Crystal; System; Functional; Density of states within about 0.2 eV of the Fermi level [states/eV per atom]
WMoSi4; (100) film, about 8 Å thick ({001} on the underlying tetragonal axes); r2SCAN; 0.417